Within transition-state theory on r²SCAN+rVV10, the etch step Cl2(g) → Cl (on a further Si) + Cl (on a further Si), with the surface's Si-Si and Si-Si parted (the first reaction of Cl2 near the Si-Si back bond of (*Si)SiCl3; once the site has reacted with 2 HCl) on Si(111) with one H bonded to every outermost Si atom (1.15 nm² supercell) (remark: this method missed its lab check on barriers; another bond may react more easily) is found to have a log10 of the rate in s⁻¹ at which a free site reacts over the barrier with the gas at 1 Torr, 25 °C of -5.3, a log10 of the rate in s⁻¹ at which a free site reacts over the barrier with the gas at 1 Torr, 250 °C of -1.6, a log10 of the rate in s⁻¹ at which a free site reacts over the barrier with the gas at 1 Torr, 600 °C of 0.5, a log10 of the kinetic constant in s⁻¹ for the adsorbed molecule passing over the barrier at 25 °C of 0.4, a log10 of the kinetic constant in s⁻¹ for the adsorbed molecule passing over the barrier at 250 °C of 5.5 and a log10 of the kinetic constant in s⁻¹ for the adsorbed molecule passing over the barrier at 600 °C of 8.3.
The etch step (*O)Si(OH)3 + HF(g) → *OH + SiF(OH)3(g) (HF breaking the last Si-O back bond; once the site has reacted with 2 H2O) on hydroxylated α-cristobalite SiO2(101) (4.9 OH/nm², single silanols) (cell area 1.63 nm²) was studied in transition-state theory on HSE06-D3(BJ)//r²SCAN+rVV10 with a ωB97M-V cluster correction (remark: r2SCAN+rVV10 missed its lab check on barriers), where its log base 10 of the number of barrier crossings per second per open site from the gas at 250 °C and 1 Torr equals -6.9, its log base 10 of the number of barrier crossings per second per open site from the gas at 600 °C and 1 Torr equals -3.4, its log base 10 of the per-second reaction rate constant of the adsorbed species at 25 °C equals -14.0, its log base 10 of the per-second reaction rate constant of the adsorbed species at 250 °C equals -2.8 and its log base 10 of the per-second reaction rate constant of the adsorbed species at 600 °C equals 3.2.
The reaction Si2H6(g) → SiH3* + SiH3* (dissociative adsorption; SiH3 goes to the Ge atom and SiH3 to the Si atom) at two bonded surface atoms (bare Si and bare Ge) on otherwise H-covered Si(110) (1.25 nm² cell) was studied in transition-state theory on rev-vdW-DF2//r²SCAN+rVV10 (remark: r2SCAN+rVV10 missed its lab check on barriers), where its decadic logarithm of the rate per available site in 1/s, from the gas phase over the barrier, at 1 Torr and 400 °C equals -0.2, its decadic logarithm of the rate per available site in 1/s, from the gas phase over the barrier, at 1 Torr and 600 °C equals 0.2, its decadic logarithm of the rate per available site in 1/s, from the gas phase over the barrier, at 1 Torr and 800 °C equals 0.5, its decadic logarithm of the rate per available site in 1/s, from the gas phase over the barrier, at 1 Torr and 1000 °C equals 0.7, its log10[k(400 °C)/s⁻¹], starting from the adsorbed state equals 7.9 and its log10[k(600 °C)/s⁻¹], starting from the adsorbed state equals 8.8.